Simulation summary

orthorhombic MnCoPt (Imm2, no. 44); r2SCAN (remark: the magnetic order is undecided); magnetic moment 0.00 μB/atom
cubic EuF$_{2}$ (europous fluoride) (Fm-3m, no. 225); PBE; magnetic moment 2.33 μB/atom
PbTa2O6 (P4/mmm); r2SCAN; magnetic moment 0.00 μB/atom
trigonal CaIr$_{2}$O$_{6}$ (P-31m, no. 162); PBE; magnetic moment 0.00 μB/atom
hexagonal Li$_{2}$AgAs (P6$_{3}$/mmc, no. 194); r2SCAN; magnetic moment 0.00 μB/atom
FeMoO₆Ra₂ (R3̄m, No. 166); r2SCAN (remark: the magnetic order is undecided); magnetic moment 0.40 μB/atom
monoclinic Ba$_{2}$Bi$_{2}$O$_{2}$Se$_{3}$ (C2/m, no. 12); PBE; magnetic moment 0.00 μB/atom
PaO2Cl (Cmcm); r2SCAN+rVV10; magnetic moment 0.00 μB/atom
trigonal Li$_{2}$SiF$_{6}$ (lithium silicofluoride) (P312, no. 149); r2SCANh; magnetic moment 0.00 μB/atom
orthorhombic RbNiO (Cmcm, no. 63); r2SCAN; magnetic moment 0.00 μB/atom
rhombohedral Li$_{4}$MgP$_{2}$ (R3m, no. 160); LAK; magnetic moment 0.00 μB/atom
UB2 (P6/mmm); r2SCAN (remark: the magnetic order is undecided); magnetic moment 0.40 μB/atom
orthorhombic Li$_{2}$CN$_{2}$ (dilithium cyanamide) (Fdd2, no. 43); r2SCAN+rVV10; magnetic moment 0.00 μB/atom
rhombohedral Th$_{3}$O$_{5}$F$_{2}$ (R-3m, no. 166); r2SCAN; magnetic moment 0.00 μB/atom
monoclinic Pb$_{2}$TeO$_{5}$ (C2/c, no. 15); PBE; magnetic moment 0.00 μB/atom
orthorhombic Li$_{3}$Hg (Pnma, no. 62); r2SCAN; magnetic moment 0.00 μB/atom
triclinic NaLi$_{5}$B$_{2}$N$_{4}$ (P-1, no. 2); r2SCAN; magnetic moment 0.00 μB/atom
monoclinic ScTaO$_{4}$ (scandium orthotantalate) (Pc, no. 7); r2SCAN; magnetic moment 0.00 μB/atom
tetragonal SrCaMn$_{2}$O$_{6}$ (I-42m, no. 121); r2SCAN+U; magnetic moment 0.00 μB/atom
triclinic RbZr$_{3}$I$_{4}$Br$_{2}$ (P-1, no. 2); r2SCAN+D3; magnetic moment 0.00 μB/atom
orthorhombic VFe$_{2}$B$_{2}$ (Pmmn, no. 59); r2SCAN (remark: the magnetic order is undecided); magnetic moment 1.04 μB/atom
trigonal YMgAgP$_{2}$ (P3m1, no. 156); r2SCAN+rVV10; magnetic moment 0.00 μB/atom
orthorhombic BeSiN$_{2}$ (beryllium silicon nitride) (Pmc2$_{1}$, no. 26); r2SCANh; magnetic moment 0.00 μB/atom
orthorhombic ScB$_{2}$C (Pbam, no. 55); PBE; magnetic moment 0.00 μB/atom